Computed values

Formula  Space group  Case  Functional  Remark  Surface energy [J/m²]  measured
TiAl  No. 187  (11-20) slab, 5.7 Å thick  GGA-PBE  doubtful: it includes the strain energy of another functional's geometry  1.47  -
ZrCoH$_{3}$  No. 63  (100) slab, 3.5 Å thick  DFT-LDA  doubtful: it includes the strain energy of another functional's geometry  1.94  -
ordered Mg$_{0.4}$Zn$_{0.6}$O  No. 12  (100) slab, 10.2 Å thick  GGA-PBE  -  0.95  -
Si2CGe  R3m  (11-20) surface, 5.1 Å film  GGA-PBEsol  -  0.82  -
In$_{2}$GaSb$_{3}$  No. 156  (11-20) slab, 4.5 Å thick  SevenNet-0 (machine-learned potential)  -  0.27  -
YZrPt$_{2}$  No. 38  (010) slab, 5.3 Å thick  MACE-MPA-0 (machine-learned potential)  -  1.36  -
Y$_{2}$O$_{2}$Te  No. 139  (100) slab, 9.7 Å thick  GGA-PBEsol  -  1.33  -
LiSc2Ga2  P4/mbm  (100) surface, 6.9 Å film  GGA-PBE  -  1.36  -
YNbO$_{4}$  No. 4  (100) slab, 5.1 Å thick  SevenNet-0+D3(BJ) (machine-learned potential)  -  1.12  -
ordered NiGe$_{0.5}$Si$_{0.5}$  No. 4  (100) slab, 9.3 Å thick  revPBE  doubtful: it includes the strain energy of another functional's geometry  0.55  -
wurtzite MgTe  -  (10-10) slab, 8.0 Å thick  PW91  doubtful: it includes the strain energy of another functional's geometry  0.28  -
CsKMnH6  F-43m  (110) surface, 6.0 Å film  GGA-PBEsol  -  0.13  -
SC16 GaAs  Pa-3  (110) surface, 7.3 Å film  WC  doubtful: it includes the strain energy of another functional's geometry  0.67  GaAs (zinc-blende, F-43m): surface energy 0.86 J/m² ((110) face)
Re$_{2}$C  No. 194  (10-10) slab, 7.4 Å thick  GGA-PBEsol  doubtful: it includes the strain energy of another functional's geometry  4.14  -
AcN  P63mc  (10-10) surface, 7.3 Å film  PET-OMat-S (machine-learned potential)  -  0.61  -
Al2PAs  R3m  (11-20) surface, 7.9 Å film  PET-OMAD-S (machine-learned potential)  -  0.87  -